transition-state theory on r²SCAN+rVV10 run on non-crystalline SiCN hydrogenated to 39 at.% H (cell formula Si36N22C28H54), reaction Si-C + H2O → Si-OH + H-C of one molecule with one Si-C bond, at one 1.89 Å bond picked for a low product, with the attacked Si bonded to 1 H, 1 N and 2 C, and the leaving C to 1 H and 3 Si at angles of 90°, 110° and 146° to the bond (remark: not checked against measurements; the glass is a bond-switching model; no tunnelling or back reaction) finished: log10 of the frequency factor in s⁻¹ at 900 °C, zero-point term included = 10.8